Calculated properties

Within PET-OMat-S (machine-learned potential), ScTaH2 in Pmmm ((001) in-plane biaxial strain of -0.75%) is found to have a total energy per atom referenced to zero strain of 0.702 meV/atom and an average in-plane normal stress (+ tensile, − compressive) of -1.335 GPa. Within MACE-MPA-0 (machine-learned potential), LaYAl2O6 in R32 ((0001) in-plane biaxial strain of +1.2%) is found to have a total energy per atom referenced to zero strain of 4.236 meV/atom and an average in-plane normal stress (+ tensile, − compressive) of 5.163 GPa. Co2OTe in P3m1 (+1.2% [11-20] uniaxial strain) was studied in PET-OMat-S (machine-learned potential) (remark: doubtful: it relaxed to a cell whose proportions differ from the given one's by over 8%), where its total energy per atom referenced to zero strain equals 0.318 meV/atom and its uniaxial stress (+ tensile, − compressive) equals 0.702 GPa. Within PET-OMat-S (machine-learned potential), Ag5Cl3I2 in Immm (+3% biaxial strain in the (001) plane) is found to have a total energy per atom referenced to zero strain of 5.391 meV/atom and an average in-plane normal stress (+ tensile, − compressive) of 1.188 GPa. ordered ZnS0.5Se0.5 in P3m1 ((0001) in-plane biaxial strain of +1.5%) was studied in Stillinger-Weber (force field), where its total energy per atom referenced to zero strain equals 3.923 meV/atom and its average in-plane normal stress (+ tensile, − compressive) equals 1.945 GPa. Within SevenNet-l3i5 (machine-learned potential), ordered Zr0.5Ti0.5O2 in P21/m ((100) in-plane biaxial strain of +0.75%) is found to have a total energy per atom referenced to zero strain of 1.071 meV/atom and an average in-plane normal stress (+ tensile, − compressive) of 1.989 GPa. Within SCAN, Cd2SeS in P-4m2 (+1.5% biaxial strain in the (001) plane) is found to have a total energy per atom referenced to zero strain of 1.513 meV/atom and an average in-plane normal stress (+ tensile, − compressive) of 0.597 GPa. Within rigid-ion Morse (force field), alpha-Cr2O3 ((10-10) in-plane biaxial strain of -2%) is found to have a total energy per atom referenced to zero strain of 9.855 meV/atom and an average in-plane normal stress (+ tensile, − compressive) of -8.114 GPa. WMoSSe3 in Cm (+1.8% shear strain between [010] and [100]) was studied in PBE+D3(BJ), where its total energy per atom referenced to zero strain equals 0.508 meV/atom and its tangential stress equals 0.476 GPa. Within DFT-LDA, SbBiN2O in Cc ([010]–[001] shear strain: +1.8%) is found to have a total energy per atom referenced to zero strain of 0.444 meV/atom and a tangential stress of 0.502 GPa. TlAlSe2 in I4/mcm ((100) in-plane biaxial strain of +0.75%) was studied in PET-MAD-S 1.6 (machine-learned potential), where its total energy per atom referenced to zero strain equals 0.701 meV/atom and its average in-plane normal stress (+ tensile, − compressive) equals 0.546 GPa. Within GGA-PBE, tetragonal CaTiO3 ((001) in-plane biaxial strain of -2%) is found to have a total energy per atom referenced to zero strain of 9.061 meV/atom and an average in-plane normal stress (+ tensile, − compressive) of -6.414 GPa. In3Ga3N4As2 in P3m1 ((10-10) in-plane biaxial strain of -0.5%) was studied in PET-OMAD-S (machine-learned potential), where its total energy per atom referenced to zero strain equals 0.449 meV/atom and its average in-plane normal stress (+ tensile, − compressive) equals -0.852 GPa. Li4BaN2 in I41/amd ((110) in-plane biaxial strain of +0.5%) was studied in PBE+D3(BJ), where its total energy per atom referenced to zero strain equals 0.213 meV/atom and its average in-plane normal stress (+ tensile, − compressive) equals 0.452 GPa. tetragonal BiOCl in P4/nmm (+2% uniaxial strain along [001], other dimensions held) was studied in DFT-LDA, where its total energy per atom referenced to zero strain equals 1.244 meV/atom and its uniaxial stress (+ tensile, − compressive) equals 1.093 GPa. Within r²SCAN, MgSnSiO5 in Amm2 (+2.4% uniaxial deformation along [001], cell otherwise fixed) is found to have a total energy per atom referenced to zero strain of 6.337 meV/atom and a uniaxial stress (+ tensile, − compressive) of 7.476 GPa. half-Heusler TiCoSb in F-43m (+2.4% [110] uniaxial strain) was studied in r²SCAN, where its total energy per atom referenced to zero strain equals 5.996 meV/atom and its uniaxial stress (+ tensile, − compressive) equals 4.776 GPa. Within PET-OMat-S (machine-learned potential), NbTi3O8 in C2/m (-2% biaxial strain in the (001) plane) is found to have a total energy per atom referenced to zero strain of 8.280 meV/atom and an average in-plane normal stress (+ tensile, − compressive) of -5.888 GPa. Within PBE+D3(BJ), trigonal Se in P3221 (+1% biaxial strain in the (0001) plane) (remark: doubtful: it relaxed to a cell whose proportions differ from the given one's by over 8%) is found to have a total energy per atom referenced to zero strain of 0.351 meV/atom and an average in-plane normal stress (+ tensile, − compressive) of 0.290 GPa. NaBaCeAsO6 in F-43m ((001) in-plane biaxial strain of -4.5%) was studied in PET-OMat-S (machine-learned potential), where its total energy per atom referenced to zero strain equals 57.90 meV/atom and its average in-plane normal stress (+ tensile, − compressive) equals -16.19 GPa. Within MACE-MPA-0 (machine-learned potential), Zr4CN3 in Cmmm ((001) in-plane biaxial strain of -0.75%) is found to have a total energy per atom referenced to zero strain of 2.198 meV/atom and an average in-plane normal stress (+ tensile, − compressive) of -3.825 GPa. Hf2Ta5C7 in I4/mmm (+3% [110] uniaxial strain) was studied in SevenNet-0 (machine-learned potential), where its total energy per atom referenced to zero strain equals 15.96 meV/atom and its uniaxial stress (+ tensile, − compressive) equals 14.35 GPa. ordered HgS0.25Se0.75 in P3m1 ((0001) in-plane biaxial strain of -1.2%) was studied in Stillinger-Weber (force field), where its total energy per atom referenced to zero strain equals 2.302 meV/atom and its average in-plane normal stress (+ tensile, − compressive) equals -1.137 GPa. ordered Hf0.5Zr0.5Se2 in Pc (+2% (010) biaxial strain, out-of-plane dimension fixed) was studied in GGA-PBE, where its total energy per atom referenced to zero strain equals 8.784 meV/atom and its average in-plane normal stress (+ tensile, − compressive) equals 3.053 GPa.